Simulation summary

Mo_i in amorphous MgSiO3 (charge +4, mean over cells' lowest sites) was studied in r2SCAN meta-GGA (remark: this method missed its lab check; a learned potential made the glass), where its distance from Mo to its nearest atom equals 1.97 Å.